Simulation summary

r2SCAN+rVV10 gives rhombohedral CaS₂O₆ (R3) a formation energy of -1.88 eV/atom.